- tetragonal MnCo2PtNi4 in P4/mmm, no. 123: DFT (LDA) density of states within about 0.2 eV of the Fermi level 1.615 states/eV per atom, spin polarisation near the Fermi level -15.63 %, shear modulus (Hill average) 114.5 GPa, Young's modulus (Hill average) 294.9 GPa, elastic constant C11 326.2 GPa, elastic constant C12 198.1 GPa